Simulation summary

Compound	Space group	Case	Theory	Remark	Result
methylated amorphous SiO2 (a model of SiOCH), with 2.8 Si-CH3 and 1.4 OH per nm²	-	SiH3(NSi2H6) adsorbed, 1.45 nm² cell, gas at 10 Pa	transition-state theory on optB88-vdW//r²SCAN+rVV10	not checked against measurements; one patch of a glass that a learned potential made; the slab may have a lower form	log10 of the equilibrium fractional coverage by the intact molecule, ignoring reactions (250 °C) -6.0
a shorted capacitor of tetragonal (P4mm) BaTiO3 (001) between RuO2-ended SrRuO3(001) electrodes	-	25 cation planes thick, ending in BaO, cubic perovskite SrRuO3 strained to fit the film, abrupt single-domain model, planes counted from the interface that the polarization points away from	r²SCAN+rVV10	not checked against measurements	density of states at the Fermi level in cation plane 13 1.3e-09 per eV per cation; density of states at the Fermi level in cation plane 14 9.7e-08 per eV per cation; density of states at the Fermi level in cation plane 15 8.1e-09 per eV per cation; density of states at the Fermi level in cation plane 16 1.4e-06 per eV per cation; density of states at the Fermi level in cation plane 17 1e-07 per eV per cation; density of states at the Fermi level in cation plane 18 1.9e-05 per eV per cation
amorphous In-Ga-Zn oxide (In:Ga:Zn = 2:1:1)	-	O atom (bonded to 2 In, 1 Ga and 1 Zn; 3.79 Å from the defect) at an O vacancy holding two H (charge +2; as one H on metal and a hydroxyl; the missing O was bonded to 4 In; nearest metals In at 2.0 Å, In at 2.3 Å, In at 2.4 Å, In at 2.7 Å and In at 3.6 Å)	HSE06 on r²SCAN geometries	such values missed their lab check; a learned potential made the glass	quadrupole coupling C_Q of ¹⁷O 2.96 MHz
dissociation of adsorbed SiCl4 into adsorbed SiCl3 and Cl on Mo(110)	-	-	optB88-vdW//rev-vdW-DF2	not checked against measurements	reaction energy (each species adsorbed separately) -2.73 eV
InGaZnO4 (IGZO)	P2/m, #10	(H_i–Vac_In) defect complex, Ga and Zn ordered in rows, charge -2, Cs symmetry, local vibrational mode: the highest of 3, mainly a stretch of O-H	PBEsol at r²SCAN's lattice	-	harmonic wavenumber 3460 cm-1
Ir(EtCp)(cod) adsorbed on Al/Ir-terminated IrAl(110) precovered with 4.5 Al per nm²	-	1.79 nm² cell, cod: 1,5-cyclooctadiene	RPBE//rev-vdW-DF2	the same calculation in rev-vdW-DF2 missed its lab check on clean surfaces; it binds differently on the clean surface	change in adsorption energy from the clean surface (positive if weaker) -1.74 eV
amorphous multicomponent oxide with In, Ga and Zn cations in a mole ratio of 10:1:1	-	O atom (bonded to 4 In; 3.06 Å from the defect) at interstitial H (charge -1; as a hydroxyl; nearest metals Ga at 2.4 Å, In at 2.8 Å, In at 3.0 Å, In at 3.1 Å and In at 3.1 Å)	r²SCAN	such values missed their lab check; a learned potential made the glass; metals trap two of the electrons, and in HSE06 such forms are almost never as stable as charge +1; includes a lasting rearrangement of the glass	quadrupole coupling C_Q of ¹⁷O 3.42 MHz; field-gradient asymmetry η 0.29
gas-phase reaction [Sn(NH2)2]2 → 2 Sn(NH2)2	-	-	a collision-limit estimate on PBE0-D3(BJ)	not checked against measurements	log10 of an upper bound on the high-pressure rate constant in s⁻¹ (200 °C) 4.2; log10 of an upper bound on the high-pressure rate constant in s⁻¹ (300 °C) 6.9; log10 of an upper bound on the high-pressure rate constant in s⁻¹ (400 °C) 8.8
bare GaP(110)	-	reaction Te (adatom) + P (top layer) → Te (top layer) + P (adatom) (an adatom's exchange into the top layer), 1.25 nm² cell	transition-state theory on r²SCAN+rVV10	not checked against measurements; a lower path may exist	log10 of the rate constant of crossing the barrier in s⁻¹ (400 °C) -1.5; log10 of the rate constant of crossing the barrier in s⁻¹ (550 °C) 1.1; log10 of the rate constant of crossing the barrier in s⁻¹ (700 °C) 3.0
wurtzite gallium nitride	P6_3mc, #186	(Vac_Ga–Sc_Ga) defect complex, net spin 2 μB at charge -1 and 1 μB at charge -2	DD-r²SCAN	-	mass-weighted displacement ΔQ between the charge states (-1/-2) 1.73 amu^½ Å; largest displacement of an atom between the charge states (-1/-2) 0.11 Å
one additional F atom incorporated in an amorphous Ta2N matrix	-	mean over cells, at the most stable site	r²SCAN	a most stable site has a host atom moved to another place, and a lower one may have been missed; a learned potential made the glass	distance from F to the nearest host atom 2.17 Å; coordination number of F 3.3
the gas-phase oxidative addition Rh(acac)(cod) + Si2H6 → Rh(SiH3)2(acac)(cod)	-	acac: acetylacetonate, cod: 1,5-cyclooctadiene	transition-state theory with Eckart tunneling on ωB97M-V//ωB97X-D3(BJ)	this method missed its lab check on rates; may be far slower at low pressure	log10 of the reaction probability per collision (100 °C, high-pressure limit) -12.3; log10 of the reaction probability per collision (200 °C, high-pressure limit) -11.0; log10 of the reaction probability per collision (300 °C, high-pressure limit) -10.1; log10 of the reaction probability per collision (400 °C, high-pressure limit) -9.4
gas-phase reaction SiH3Cl → SiH2 + HCl	-	-	transition-state theory on CCSD(T)//ωB97M-V	not checked against measurements; the saddle lies below the separated products	log10 of the high-pressure rate constant in s⁻¹ (200 °C) -19.9; log10 of the high-pressure rate constant in s⁻¹ (300 °C) -13.9; log10 of the high-pressure rate constant in s⁻¹ (400 °C) -9.7
polar o-phase (Pca21) HfO2 (101) film with 8 layers of metal ions and vacuum on both sides	-	polar axis c, with 2 × (F⁻ added on the positive face and O replaced by F on the negative face) per 36 Å² cell	PBEsol on r²SCAN+rVV10 geometries	not checked against measurements; includes the effect of the field from its faces' net charge; it may have no barrier to the lower form; only metastable	excess energy per surface area (mean of both faces, relative to the crystal and free HF and H2O at 0 K) 0.827 J/m²; energy relative to the bulk monoclinic (P21/c) phase and free HF and H2O at 0 K 294.7 meV per cation; energy change from the bare film (per pair of charges put on the faces, taking up HF and giving off H2O, negative if favorable) -2.597 eV
amorphous multicomponent oxide with In, Ga and Zn cations in a mole ratio of 2:2:1	-	Zn atom (bonded to 4 O at 1.92 to 1.99 Å), defect-free, quenched sample 4	HSE06 on r²SCAN geometries	such values missed their lab check; a learned potential made the glass	quadrupole coupling C_Q of ⁶⁷Zn 18.5 MHz
the reaction Rh(EtCp)(cod)* → Rh(cod)* + (EtCp)* on Rh(211)	-	cod: 1,5-cyclooctadiene	optB88-vdW//rev-vdW-DF2	this method puts whole depositions too far uphill	reaction energy (each species adsorbed separately) -1.74 eV